Calculated properties

At the r2SCAN level, an ordered alloy with Ni on 1 of 16 W sites in W [Im-3m] (neutral W15Ni cell of symmetry Pm-3m, in tension along [100], other stresses relaxed) shows an interatomic distance for the most elongated W–W neighbor pair under 12.5% tensile strain of 3.564 Å, an interatomic distance for the most elongated W–W neighbor pair under 13.5% tensile strain of 3.584 Å, an interatomic distance for the most elongated W–W neighbor pair under 15% tensile strain of 3.613 Å and an interatomic distance for the most elongated W–W neighbor pair under 17.5% tensile strain of 3.655 Å.